First-principles data

We ran DFT (r2SCAN) on an interstitial hydrogen atom next to magnesium at the aluminum position in rhombohedral lanthanum aluminium oxide (charge -2, C1 symmetry, local vibrational mode: the 3rd highest of 3) (remark: may depend on the cell's size and k-points) and found that its KE(defect H)/KE(mode) is 0.92, its fractional contribution to the mode's kinetic energy from the larger contributor of 2 oxygen atoms 2.04 Å from the defect's hydrogen is 0.04, its mode kinetic energy fraction on O at 2.04 Å from the defect H atom (lower value of 2 such neighbors) is 0.02 and its polar angle θ of the displacement relative to c (defect H) is 35 deg.

We ran HISS on interstitial O near the interface of monoclinic HfO2(001) on amorphous SiO2 (5.1 Å into the monoclinic HfO2 from interface 2, bonded to 3 Hf + 1 O at charge +2, bonded to 3 Hf at charge -2, Fermi level at the VBM of monoclinic HfO2, against O2 molecules) (remark: one site in one model; the defect moves or rebonds away from this site; not checked against measurements) and found that its formation energy of the defect with charge q = 0 is 1.48 eV, its formation energy of the defect with charge q = -1 is 4.19 eV and its formation energy of the defect with charge q = -2 is 6.24 eV.

We ran DFT (r2SCAN) on an interstitial carbon atom in hexagonal Os (osmium) in P63/mmc, hexagonal (lowest-energy site, C coordinated by 6 Os) and found that its ħω_min of the three C normal modes (frozen host) is 70 meV, its second-lowest of the three local vibrational mode energies of C (host atoms fixed) is 87 meV and its highest vibrational mode energy ħω of C (host atoms fixed) is 87 meV.

When an oxygen vacancy next to tantalum at the hafnium position in ordered Hf0.5Zr0.5O2 in Pc, monoclinic (+1 charge state, polar o-phase, Hf and Zr ordered on alternate (001) planes, O site with O–Hf = 2.13–2.25 Å (×2) and O–Zr = 2.13–2.26 Å (×2)) is calculated with DFT (r2SCAN) (remark: such values missed their lab check, which had only other elements; the frozen core may make Hf's shifts 10 to 20% too large), the initial-state ΔBE(Hf 4f) vs. defect-free crystal (single atom at r = 2.9 Å from defect center) is -0.06 eV.